First-principles data

Q: What does PBEsol ΔSCF on r2SCAN+rVV10 geometries give for an I atom (in I3Si; bonded to Si, and to Ti of the surface; one of 2 alike) of reacted SiI4 (split into I3Si (on Ti) and I (on Ti)) on bare TiN(100) surface (θ = 0.86 nm⁻²) (remark: its lab check passed, but had no case like this; other products may be lower)?
A: The BE(I 3d5/2) relative to the Fermi edge with single-line experimental calibration is 620.18 eV.

Q: What does PBEsol ΔSCF on r2SCAN+rVV10 geometries give for an I atom (bonded to Hf, and to 3 Co of the surface) of intact adsorbed HfI4 on clean Co(0001) surface (θ = 1.19 nm⁻²) (remark: its lab check passed, but had no case like this)?
A: The BE(I 3d5/2) relative to the Fermi edge with single-line experimental calibration is 620.00 eV.

Task: estimate the PBEsol ΔSCF on r2SCAN+rVV10 geometries result for an I atom (bonded to Ga of the surface) of reacted SiH2I2 (split into H2ISi (on As) and I (on Ga)) on bare GaAs(110) surface (θ = 0.74 nm⁻²) (remark: its lab check passed, but had no case like this; other products may be lower).
Answer: binding energy Eb of the iodine 3d5/2 level with respect to the vacuum level of the surface without adsorbates (calibrated to one measured line) 623.94 eV